Relaxed structures from a DFT study of these cases:
- an inhibitor layer of 3-hexyne (bound by hexyne + H* → C6H11*) on TiN(111), with a full layer of O in the places of the next N, and H on one O in three
- a full inhibitor layer of 3-hexyne (bound by hexyne + H* → C6H11*) on TiN(111), with a full layer of O in the places of the next N, and H on one O in three

They can include metastable forms and reference structures, such as a clean host or a free molecule. Learned potentials proposed many of the starting structures, and made any amorphous part.

A slab (C24H47N63O42Ti84), relaxed in r2SCAN+rVV10 with the first 84 atoms held:
260
Lattice="13.6884 0 0 -6.8442 11.8545 0 0 0 30" pbc="T T F"
O 4.563 0 6
O 1.629 0.565 6
O 12.385 1.129 6
O 9.452 1.694 6
O 6.518 2.258 6
O 3.585 2.823 6
O 0.652 3.387 6
O -2.281 3.952 6
O 8.474 4.516 6
O 5.541 5.081 6
O 2.607 5.645 6
O -0.326 6.21 6
O -3.259 6.774 6
O 7.496 7.339 6
O 4.563 7.903 6
O 1.63 8.467 6
O -1.304 9.032 6
O -4.237 9.597 6
O 6.518 10.161 6
O 3.585 10.726 6
O 0.652 11.29 6
Ti 9.126 0 6.95
Ti 6.192 0.565 6.95
Ti 3.259 1.129 6.95
Ti 0.326 1.694 6.95
Ti 11.081 2.258 6.95
Ti 8.148 2.823 6.95
Ti 5.215 3.387 6.95
Ti 2.281 3.952 6.95
Ti -0.652 4.516 6.95
Ti 10.103 5.081 6.95
Ti 7.17 5.645 6.95
Ti 4.237 6.21 6.95
Ti 1.304 6.774 6.95
Ti -1.63 7.339 6.95
Ti -4.563 7.903 6.95
Ti 6.192 8.467 6.95
Ti 3.259 9.032 6.95
Ti 0.326 9.597 6.95
Ti -2.607 10.161 6.95
Ti -5.541 10.726 6.95
Ti 5.215 11.29 6.95
N 0 0 8.169
N 10.755 0.565 8.169
N 7.822 1.129 8.169
N 4.889 1.694 8.169
N 1.956 2.258 8.169
N -0.978 2.823 8.169
N 9.777 3.387 8.169
N 6.844 3.952 8.169
N 3.911 4.516 8.169
N 0.978 5.081 8.169
N -1.956 5.645 8.169
N 8.8 6.21 8.169
N 5.866 6.774 8.169
N 2.933 7.339 8.169
N 0 7.903 8.169
N -2.933 8.467 8.169
N 7.822 9.032 8.169
N 4.889 9.597 8.169
N 1.956 10.161 8.169
N -0.978 10.726 8.169
N -3.911 11.29 8.169
Ti 4.563 0 9.389
Ti 1.629 0.565 9.389
Ti 12.385 1.129 9.389
Ti 9.452 1.694 9.389
Ti 6.518 2.258 9.389
Ti 3.585 2.823 9.389
Ti 0.652 3.387 9.389
Ti -2.281 3.952 9.389
Ti 8.474 4.516 9.389
Ti 5.541 5.081 9.389
Ti 2.607 5.645 9.389
Ti -0.326 6.21 9.389
Ti -3.259 6.774 9.389
Ti 7.496 7.339 9.389
Ti 4.563 7.903 9.389
Ti 1.63 8.467 9.389
Ti -1.304 9.032 9.389
Ti -4.237 9.597 9.389
Ti 6.518 10.161 9.389
Ti 3.585 10.726 9.389
Ti 0.652 11.29 9.389
N 9.129 -0.001 10.609
N 6.19 0.56 10.616
N 3.256 1.127 10.616
N 0.323 1.694 10.613
N 11.087 2.256 10.609
N 8.154 2.814 10.612
N 5.222 3.381 10.604
N 2.285 3.952 10.615
N -0.651 4.518 10.612
N 10.103 5.083 10.615
N 7.173 5.647 10.615
N 4.236 6.208 10.612
N 1.304 6.776 10.614
N -1.624 7.339 10.613
N -4.56 7.9 10.614
N 6.195 8.473 10.613
N 3.26 9.033 10.618
N 0.324 9.597 10.617
N -2.607 10.158 10.618
N -5.53 10.723 10.61
N 5.22 11.29 10.612
Ti 10.753 0.556 11.826
Ti 7.818 1.111 11.822
Ti 4.883 1.683 11.846
Ti 1.95 2.252 11.821
Ti -0.968 2.837 11.849
Ti 9.785 3.385 11.837
Ti 6.86 3.944 11.823
Ti 3.926 4.498 11.831
Ti 0.976 5.074 11.837
Ti -1.962 5.649 11.818
Ti 5.875 6.788 11.832
Ti 2.946 7.342 11.829
Ti 7.821 9.031 11.844
Ti 4.89 9.602 11.837
Ti -0.977 10.728 11.841
Ti -6.819 11.847 11.836
Ti 8.81 6.204 11.852
Ti -0.005 7.901 11.856
Ti -2.925 8.458 11.857
Ti 1.949 10.173 11.854
Ti -3.899 11.294 11.856
N 12.382 1.131 13.048
N 5.537 5.08 13.046
N 1.636 0.568 13.077
N 9.452 1.694 13.062
N 6.526 2.262 13.056
N 3.59 2.836 13.051
N 0.673 3.375 13.067
N -2.269 3.94 13.057
N 8.478 4.527 13.059
N 2.603 5.654 13.056
N -0.323 6.201 13.072
N -3.252 6.77 13.079
N 7.508 7.332 13.073
N 4.568 7.907 13.077
N 1.63 8.45 13.065
N -1.292 9.035 13.07
N -4.236 9.609 13.065
N 6.505 10.15 13.064
N 3.594 10.709 13.062
N 0.649 11.292 13.079
N -2.284 11.844 13.07
Ti 6.156 0.586 14.204
Ti 3.299 1.176 14.202
Ti 8.18 2.894 14.245
Ti -0.611 4.486 14.241
Ti 10.126 5.03 14.206
Ti 7.094 5.624 14.248
Ti -1.625 7.368 14.249
Ti -2.599 10.103 14.238
Ti -5.612 10.696 14.246
Ti 5.214 11.324 14.241
Ti 2.333 11.81 14.231
Ti 0.29 1.677 14.252
Ti 11.084 2.255 14.317
Ti 5.229 3.396 14.293
Ti 2.294 3.995 14.255
Ti 4.234 6.213 14.284
Ti 1.301 6.777 14.341
Ti -4.552 7.973 14.251
Ti 6.233 8.43 14.268
Ti 3.208 9.021 14.263
Ti 0.369 9.573 14.265
O 10.752 0.58 15.234
O 4.89 1.72 15.232
O -0.974 2.801 15.234
O 3.937 4.524 15.224
O 0.992 5.082 15.25
O 5.864 6.759 15.247
O 2.934 7.318 15.249
O 0.007 7.88 15.248
O 6.841 11.84 15.223
O 9.792 3.377 15.259
O 6.853 3.938 15.252
O -2.933 8.468 15.258
O 7.83 9.035 15.267
O 1.961 10.174 15.263
O 7.83 1.13 15.379
O 8.8 6.192 15.376
O -3.906 11.303 15.377
O 1.984 2.274 15.533
O -1.937 5.605 15.516
O 4.878 9.628 15.505
O -0.97 10.74 15.524
H 7.79 1.077 16.343
H 8.888 6.136 16.338
H -3.94 11.42 16.34
C 2.143 2.086 16.926
H 3.988 3.149 16.943
C -1.981 5.603 16.924
H 4.645 7.519 16.948
H -1.27 8.675 16.948
C 4.829 9.594 16.923
C -1 10.776 16.932
H 0.672 0.614 16.962
H 5.619 1.003 16.997
H -0.359 4.22 16.998
H -3.174 7.319 16.995
H 5.338 11.67 16.977
H 11.185 2.863 17.26
H 2.165 4.874 17.318
H 1.217 9.097 17.319
H 2.809 11.426 17.317
C 1.399 1.163 17.547
C 4.695 8.421 17.54
C 5.737 0.092 17.573
C 3.156 2.953 17.611
C -1.178 4.55 17.632
C -2.695 6.533 17.568
C -0.914 9.448 17.621
C 4.896 10.92 17.628
C 11.698 3.337 18.095
C 2.584 4.277 18.127
C 0.484 9.083 18.126
C 3.536 11.413 18.13
H 10.469 0.57 18.534
H 3.559 2.384 18.451
H -1.324 2.598 18.547
H -0.713 5.027 18.499
H -1.612 9.468 18.464
H -5.573 10.498 18.491
H 5.577 10.815 18.479
H 3.374 4.861 18.604
H 0.473 8.076 18.552
H -3.897 11.013 18.718
H 10.944 3.62 18.833
H 1.795 4.097 18.862
H 5.839 6.411 18.941
H 0.82 9.781 18.896
H 3.144 10.759 18.91
C 1.49 0.753 18.981
H 6.874 2.14 18.96
H -4.393 8.122 19.001
C 4.637 8.221 19.019
C 5.778 0.268 19.058
C -2.789 6.664 19.057
C -4.919 11.14 19.09
H 7.898 0.716 19.185
H 8.744 6.459 19.192
H 3.689 7.725 19.268
H 6.748 7.867 19.341
H 4.842 0.731 19.398
H 0.501 0.859 19.444
H -2.027 7.375 19.405
C 6.945 1.172 19.464
C 9.523 7.167 19.482
C 5.8 7.35 19.501
H 2.166 1.391 19.553
H -2.569 5.718 19.554
H 4.64 9.171 19.556
H -0.989 11.163 19.573
H -4.947 10.784 20.122
H 6.955 1.354 20.54
H 5.712 7.112 20.563
H 9.461 7.31 20.562
